ωB97M-V//ωB97X-D3(BJ) predicts that the electron-induced loss of a singly charged fluorine cation from gas-phase BF2(OH) leaving neutral BF(OH) and 2 free electrons (remark: not checked against measurements) has a minimum energy thermochemically required for the reaction at 0 K of 24.72 eV.

HSE06 gives a N substitutional on O (NO) in ordered Hf0.5Zr0.5O2 [#2] (at the 2i position of the ordered alloy, a site surrounded by 1 Hf, 2 Zr and 1 O atoms at 2.20 Å on average) (remark: a charge may not be stable; not checked against measurements) a ZPL (e⁻ capture at q = 0) of 3.38 eV, a Franck–Condon shift for electron capture at charge 0 of 1.19 eV, an average phonon energy for electron capture in charge state 0 of 53 meV, a Huang–Rhys factor (lower bound) for electron capture in the 0 charge state of 22.3, a classical barrier for nonradiative electron capture in the 0 charge state of 1.01 eV and a luminescence peak if a centre of charge 0 captures an electron radiatively of 2.19 eV.